Calculated properties

compound; case; method; result
gaseous BaF⁻; singlet, anion of: barium monofluoride; ωB97X-D3(BJ); "Hirshfeld partial charge on barium -0.49 e; Hirshfeld partial charge on fluorine -0.51 e"
gaseous BaF; name: barium monofluoride; ωB97X-D3(BJ); "Hirshfeld partial charge on barium 0.47 e; Hirshfeld partial charge on fluorine -0.47 e; integrated spin density on the Ba atom (Hirshfeld partitioning) 0.99; integrated spin density on the F atom (Hirshfeld partitioning) 0.01"
gaseous BaCl⁻; singlet, anion of: barium monochloride; ωB97X-D3(BJ); "Hirshfeld partial charge on barium -0.47 e; Hirshfeld partial charge on chlorine -0.53 e"
gaseous BaF⁺; singlet, cation of: barium monofluoride; ωB97X-D3(BJ); "Hirshfeld partial charge on barium 1.40 e; Hirshfeld partial charge on fluorine -0.40 e"